Calculated properties

Within HISS, zinc orthovanadate (Zn3V2O8) (space group R-3m) is found to have an orientationally averaged effective hole mass (harmonic average) of 1.254 m_0, a Hill shear modulus of 55.14 GPa, a polycrystalline Young's modulus (Hill) of 146.4 GPa, an elastic stiffness c11 of 204.2 GPa, an elastic stiffness c12 of 101.6 GPa and an elastic stiffness c13 of 101.9 GPa.

Within LDA, a 2D sheet of Ca2CdI6 (space group P-31m) (4-layer slab) is found to have an orientationally averaged effective hole mass (harmonic average) of 6.022 m_0.